DFT results

Au12YLi3 [Im-3m, cubic] by DFT (r2SCAN) → theoretical E_gap 0.00 eV
Ga3Cu3Si5P8S4 [I-4, tetragonal] by hybrid DFT (HSE06) → E_form -0.44 eV/atom
type-I clathrate Ge [Pm-3n, cubic], (111) slab by DFT (r2SCAN) → γ_surf 0.92 J/m²; vs observed: Ge (Fd-3m): surface energy = 1.06 J/m² ((111) face)
Sc3IrO7 [C2221] by r²SCAN+rVV10 → largest site-resolved magnetic moment 0.83 μ_B, magnetization 0.00 T, energy of the lowest non-ferromagnetic order relative to the ferromagnetic state -25 meV per magnetic atom